Calculated properties

formula & space group & case & theory & remark & γ_surf [J m⁻²] & observed \\
\hline
monoclinic WGeSi & Cm, #8 & (010)-oriented surface, film thickness 6.9 Å & MACE-MPA-0 (machine-learned potential) & - & 1.5 & - \\
In4NAs3 & R3m & (11-20) surface, 8.1 Å film & LDA & - & 0.4 & - \\
monoclinic ordered Mg0.8Zn0.2S & C2/m, #12 & (100)-oriented surface, film thickness 10.6 Å & vdW-DF-cx & doubtful: it includes the strain energy of another functional's geometry & 1.5 & - \\
Pb2SSe & P3m1 & (11-20) surface, 8.4 Å film & PET-MAD-S 1.6 (machine-learned potential) & - & 0.3 & - \\
trigonal MgCdZnO3 & P3m1, #156 & (11-20)-oriented surface, film thickness 7.7 Å & MACE-MPA-0 (machine-learned potential) & - & 1.3 & - \\
L12 LuGa3 & - & (111)-oriented surface, film thickness 4.9 Å & MACE-MPA-0 (machine-learned potential) & - & 0.9 & - \\
trigonal LiAuSn2 & P-3m1, #164 & (10-10)-oriented surface, film thickness 15.0 Å & LDA & doubtful: it includes the strain energy of another functional's geometry & 0.8 & - \\
cubic KTl2Bi & Fm-3m, #225 & (110)-oriented surface, film thickness 5.8 Å & PBE+D3 & doubtful: it includes the strain energy of another functional's geometry & 0.3 & - \\
rhombohedral CuTiO2 & R-3m, #166 & (11-20)-oriented surface, film thickness 4.4 Å & SevenNet-l3i5 (machine-learned potential) & - & 1.0 & - \\
rhombohedral Ba2N & R-3m, #166 & (11-20)-oriented surface, film thickness 7.8 Å & MACE-MPA-0 (machine-learned potential) & - & 0.2 & - \\
tetragonal YTiGe & P4/nmm, #129 & (100)-oriented surface, film thickness 6.0 Å & revPBE & doubtful: it includes the strain energy of another functional's geometry & 1.6 & - \\
delafossite PdCoO2 & R-3m & (11-20) surface, 5.7 Å film & GGA-PBE & - & 1.5 & - \\
ZnSnAsP & Cc & (010) surface, 8.1 Å film & LDA & doubtful: it includes the strain energy of another functional's geometry & 0.8 & - \\
monoclinic Ni3Al4 & C2/m, #12 & (001)-oriented surface, film thickness 13.5 Å & vdW-DF-cx & doubtful: it includes the strain energy of another functional's geometry & 1.8 & - \\
δ-Al3Ni2 & - & (0001)-oriented surface, film thickness 4.9 Å & GGA-PBEsol & - & 1.8 & - \\
tetragonal ordered CdSe0.5Te0.5 & P4/nmm, #129 & (100)-oriented surface, film thickness 8.3 Å & r²SCAN & - & 0.1 & - \\
B2 W0.5Mo0.5 & - & (110)-oriented surface, film thickness 13.3 Å & PET-MAD-S 1.6 (machine-learned potential) & - & 3.2 & - \\
TiW & P21/m & (001) surface, 20.5 Å film & GGA-PBE & doubtful: it includes the strain energy of another functional's geometry & 2.5 & - \\
trigonal ordered In0.5Ga0.5As0.5Sb0.5 & P3m1, #156 & (11-20)-oriented surface, film thickness 8.6 Å & GGA-PBEsol & - & 0.3 & - \\
trigonal TaMoCN & P3m1, #156 & (11-20)-oriented surface, film thickness 7.3 Å & GGA-PBE & - & 2.6 & - \\
monoclinic Mo2CoS4 & C2/m, #12 & (100)-oriented surface, film thickness 11.3 Å & r²SCAN & doubtful: it includes the strain energy of another functional's geometry & 2.5 & - \\
γ-TiCu & P4/nmm, #129 & (101)-oriented surface, film thickness 8.3 Å & PET-OMAD-S (machine-learned potential) & - & 2.3 & - \\
tetragonal SiS2 & I-42d, #122 & (110)-oriented surface, film thickness 13.4 Å & PBE+D3 & doubtful: it includes the strain energy of another functional's geometry & 0.7 & - \\
trigonal Ge3C & P3m1, #156 & (11-20)-oriented surface, film thickness 3.6 Å & PET-OMat-S (machine-learned potential) & - & 0.3 & - \\
hexagonal BiPd & P63/mmc, #194 & (11-20)-oriented surface, film thickness 13.0 Å & GGA-PBE & - & 0.7 & - \\
moganite (SiO2) & - & (001)-oriented surface, film thickness 3.4 Å & Tersoff (force field) & - & 2.5 & SiO2 (amorphous): mean surface energy = 0.259 J/m² (296 K, surface in air, HF solution calorimetry) \\
chalcopyrite CuGaSe2 & I-42d & (110) surface, 4.0 Å film & LDA & - & 0.5 & - \\
cubic NbO & Pm-3m, #221 & (110)-oriented surface, film thickness 9.9 Å & r²SCAN & doubtful: it includes the strain energy of another functional's geometry & 2.7 & - \\
tetragonal CoRu & P4/mmm, #123 & (110)-oriented surface, film thickness 7.2 Å & GGA-PBEsol & - & 3.2 & - \\
monoclinic ordered Cd0.6Zn0.4S & Cm, #8 & (010)-oriented surface, film thickness 4.0 Å & PET-OMAD-S (machine-learned potential) & - & 0.4 & - \\
Zn2SnO4 & Pbam & (010) surface, 4.9 Å film & r²SCAN & - & 0.6 & - \\
tetragonal ZrTiCoSi2 & I-4m2, #119 & (100)-oriented surface, film thickness 3.8 Å & GGA-PBEsol & - & 1.9 & - \\